Calculated properties

C on Si's site near the interface of SiO2 on the polar faces of 4H-SiC, 5.2 Å into the amorphous SiO2 from interface 2, the C face, (000-1), of 4H-SiC against SiO2, at a site bonded to 4 O | DFT (r2SCAN) (remark: one site in one model; not converged with the cell's size; the same calculation in HSE06 missed its lab check) | effective correlation energy U (charge -1) -2.61 eV
H interstitial near the interfaces of ZrO2 on SiO2 on Si(001), 0.7 Å into amorphous SiO2 from interface 2, the first SiO2/ZrO2 interface, bonded to 1 O at charge +1 and to 1 Zr at charge -1 | DFT (r2SCAN) (remark: one site in one model; the H stays a proton, with its electrons on the stack's own atoms; its depth differs with its charge; the same calculation in HSE06 missed its lab check) | effective correlation energy U (charge 0) -3.82 eV
Ga-on-As substitution close to the HfO2/GaAs(110) heterointerface, at 1.1 Å into GaAs off interface 1, the GaAs (110) upper face bordering HfO2, with bonds to 3 Ga and 1 Hf | DFT (r2SCAN) (remark: one site in one model; the same calculation in HSE06 missed its lab check) | effective correlation energy U (charge +1) 0.23 eV
O_i near the a-HfO2/a-In2O3 interface, charge-dependent bonding (0: 3 Hf + 1 O, -2: 3 Hf), 3.4 Å within a-HfO2 from interface 2 | HISS (remark: one site in one model; its depth differs with its charge; the same calculation in HSE06 missed its lab check) | effective correlation energy U (charge -1) -0.74 eV